Computed values

At the r²SCAN level, orthorhombic ScMnB$_{2}$ (space group #62) shows a largest atom-resolved magnetic moment of 2.24 μB, a saturation magnetization of 0.00 T, a spin polarization ratio at the Fermi energy (absolute value) of 0.0 % and a min(E$_{non}$-FM) − E$_{FM}$ of -32 meV per magnetic atom.
According to r2SCAN+rVV10, orthorhombic MnSbO$_{4}$ (space group #65) has a largest atom-resolved magnetic moment of 3.27 μB, a saturation magnetization of 0.00 T and a min(E$_{non}$-FM) − E$_{FM}$ of -66 meV per magnetic atom.
At the r2SCAN+U+rVV10 level, tetragonal sodium chromium oxide (space group #141) shows a largest atom-resolved magnetic moment of 2.42 μB, a saturation magnetization of 0.00 T and a min(E$_{non}$-FM) − E$_{FM}$ of -7 meV per magnetic atom.
According to r²SCAN, orthorhombic VRhSi (space group #62) has a largest atom-resolved magnetic moment of 1.74 μB, a saturation magnetization of 0.00 T, a spin polarization ratio at the Fermi energy (absolute value) of 0.0 % and a min(E$_{non}$-FM) − E$_{FM}$ of -95 meV per magnetic atom.
According to r²SCAN, rhombohedral LaRu$_{2}$Al (space group #166) (remark: the magnetic order is undecided) has a largest atom-resolved magnetic moment of 0.75 μB, a saturation magnetization of 0.21 T, a spin polarization ratio at the Fermi energy (absolute value) of 23 % and a min(E$_{non}$-FM) − E$_{FM}$ of 0.1 meV per magnetic atom.
At the r2SCAN+rVV10 level, rhombohedral Sc$_{2}$Cr$_{4}$InGa (space group #166) shows a largest atom-resolved magnetic moment of 3.65 μB, a saturation magnetization of 0.00 T and a min(E$_{non}$-FM) − E$_{FM}$ of -685 meV per magnetic atom.
According to r2SCAN+rVV10, VO(OH)2 (space group Amm2) has a largest atom-resolved magnetic moment of 0.69 μB, a saturation magnetization of 0.00 T and a min(E$_{non}$-FM) − E$_{FM}$ of -9 meV per magnetic atom.
According to r2SCAN+rVV10, tetragonal CsTiI$_{3}$ (space group #140) has a largest atom-resolved magnetic moment of 1.67 μB, a saturation magnetization of 0.00 T and a min(E$_{non}$-FM) − E$_{FM}$ of -178.7 meV per magnetic atom.
At the r²SCAN level, trigonal Ti$_{4}$MoSb (space group #164) shows a largest atom-resolved magnetic moment of 1.03 μB, a saturation magnetization of 0.00 T and a spin polarization ratio at the Fermi energy (absolute value) of 0.0 %.
According to r2SCAN+U, tetragonal CuNi$_{3}$O$_{4}$ (space group #139) has a largest atom-resolved magnetic moment of 1.66 μB, a saturation magnetization of 0.00 T and a spin polarization ratio at the Fermi energy (absolute value) of 0.0 %.
According to r2SCAN+rVV10, ScI2 (space group P-3m1) (remark: the magnetic order is undecided) has a largest atom-resolved magnetic moment of 0.27 μB, a saturation magnetization of 0.00 T, a spin polarization ratio at the Fermi energy (absolute value) of 0.0 % and a min(E$_{non}$-FM) − E$_{FM}$ of -4 meV per magnetic atom.
According to r²SCAN, rhombohedral Nb$_{2}$HTe$_{4}$ (space group #160) has a largest atom-resolved magnetic moment of 0.66 μB, a saturation magnetization of 0.07 T, a spin polarization ratio at the Fermi energy (absolute value) of 3 % and a min(E$_{non}$-FM) − E$_{FM}$ of 0.0 meV per magnetic atom.
At the r2SCAN+U level, tetragonal Ni$_{3}$MnO$_{4}$ (space group #139) shows a largest atom-resolved magnetic moment of 4.16 μB, a saturation magnetization of 0.00 T and a min(E$_{non}$-FM) − E$_{FM}$ of -87 meV per magnetic atom.
At the r²SCAN level, SrGa (space group Pm-3m) shows a largest atom-resolved magnetic moment of 0.36 μB, a saturation magnetization of 0.00 T, a spin polarization ratio at the Fermi energy (absolute value) of 0.0 % and a min(E$_{non}$-FM) − E$_{FM}$ of -10 meV per magnetic atom.
At the r²SCAN level, rhombohedral Zr$_{2}$Co$_{3}$Ni (space group #166) shows a largest atom-resolved magnetic moment of 1.55 μB, a saturation magnetization of 0.46 T, a spin polarization ratio at the Fermi energy (absolute value) of 4 % and a min(E$_{non}$-FM) − E$_{FM}$ of 15 meV per magnetic atom.
At the r2SCAN+rVV10 level, 3R-niobium(IV) sulfide shows a largest atom-resolved magnetic moment of 0.43 μB, a saturation magnetization of 0.00 T and a min(E$_{non}$-FM) − E$_{FM}$ of -9 meV per magnetic atom.
According to r²SCAN, tetragonal SrY$_{4}$As$_{4}$ (space group #139) has a largest atom-resolved magnetic moment of 0.05 μB, a saturation magnetization of 0.02 T and a spin polarization ratio at the Fermi energy (absolute value) of 45 %.
At the r²SCAN level, Ru3RhGe4 (space group R3) shows a largest atom-resolved magnetic moment of 0.27 μB, a saturation magnetization of 0.10 T, a spin polarization ratio at the Fermi energy (absolute value) of 81 % and a min(E$_{non}$-FM) − E$_{FM}$ of 7 meV per magnetic atom.
According to r²SCAN, PaPt3 (space group Pm-3m) has a largest atom-resolved magnetic moment of 0.73 μB, a saturation magnetization of 0.16 T, a spin polarization ratio at the Fermi energy (absolute value) of 85 % and a min(E$_{non}$-FM) − E$_{FM}$ of 11 meV per magnetic atom.
According to r²SCAN, Sr2NiN2 (space group I4/mmm) (remark: the magnetic order is undecided) has a largest atom-resolved magnetic moment of 1.06 μB and a saturation magnetization of 0.00 T.
According to r²SCAN, tetragonal LaTcSiH (space group #129) (remark: the magnetic order is undecided) has a largest atom-resolved magnetic moment of 0.81 μB, a saturation magnetization of 0.16 T, a spin polarization ratio at the Fermi energy (absolute value) of 5 % and a min(E$_{non}$-FM) − E$_{FM}$ of 1.7 meV per magnetic atom.
According to r²SCAN, rhombohedral CsPd$_{3}$PbSe$_{2}$ (space group #166) (remark: the magnetic order is undecided) has a largest atom-resolved magnetic moment of 0.22 μB, a saturation magnetization of 0.05 T, a spin polarization ratio at the Fermi energy (absolute value) of 11 % and a min(E$_{non}$-FM) − E$_{FM}$ of 0.0 meV per magnetic atom.
According to r²SCAN, trigonal ScZr$_{3}$TiSi$_{3}$ (space group #162) (remark: the magnetic order is undecided) has a largest atom-resolved magnetic moment of 0.72 μB, a saturation magnetization of 0.00 T, a spin polarization ratio at the Fermi energy (absolute value) of 0.0 % and a min(E$_{non}$-FM) − E$_{FM}$ of -3 meV per magnetic atom.
At the r²SCAN level, rhombohedral AlCrO$_{3}$ (space group #161) shows a largest atom-resolved magnetic moment of 2.45 μB, a saturation magnetization of 0.77 T and a min(E$_{non}$-FM) − E$_{FM}$ of 8 meV per magnetic atom.